DFT results

Within r2SCAN, the Au-Pd-In compound AuPdIn [C2/m, #12] is found to have a density of states within about 0.2 eV of the Fermi level of 0.354 states/eV per atom, a Drude plasma energy (mean over directions) of 7.458 eV and a resistivity times mean free path, ρλ (mean over directions) of 9.284 10⁻¹⁶ Ω m².

CdSiN2 [I-42d] was studied in HSE06 (remark: without LO-TO splitting), where its top optical phonon equals 929 cm-1.

Sn2AsS [R-3m] was studied in optB86b-vdW, where its density of states within about 0.2 eV of the Fermi level equals 0.520 states/eV per atom.

the Zr-Ti-Nb compound Zr₂TiNb₆ [Fmmm, #69] (at 6 GPa) was studied in PET-MAD-S 1.6 (machine-learned potential), where its lowest optical phonon at the zone centre (negative if imaginary) equals 74.94 cm⁻¹.

vanadium silicide (VSi) [Pnma, #62] was studied in HSE06, where its energy of formation equals -0.5 eV/atom.

barium zirconium oxide (BaZrO₃) [I4/mcm, #140] (-3% biaxial strain in the (001) plane) was studied in rigid-ion Morse (force field) (remark: doubtful), where its energy relative to the unstrained cell equals 39.13 meV/atom and its mean in-plane stress, positive in tension equals -14.25 GPa.

Within PBEsol, SrCaAg₂Ni₂Si₄ [C222, #21] is found to have an energy of formation of -0.4 eV/atom.

Within HSE06, calcium cadmium zinc oxide (Ca₂CdZnO₄) [I-42m, #121] is found to have a computed smallest direct gap of 3.311 eV and a hole mass (harmonic mean over directions) of 2.373 m_e.

sodium lithium cadmium oxide (NaLiCdO₂) [C2/m, #12] was studied in HSE06, where its computed smallest direct gap equals 2.450 eV.

Sc₂SiGeO₇ [Cm, #8] (-1.5% biaxial strain in the (001) plane) was studied in HSE06+BSE, where its binding energy of the lowest direct exciton equals 1.118 eV, its energy of the lowest bright exciton equals 5.578 eV and its refractive index at 589 nm with excitons equals 1.911.

Within PBEsol, InBi [P4/nmm] (+2.4% biaxial strain in the (001) plane) is found to have a mean Fermi velocity of 6.831 10⁵ m/s and a mean in-plane stress, positive in tension of 1.143 GPa.

Within PBEsol, Pt10GaSn [P-1] is found to have a bulk modulus of 253 GPa.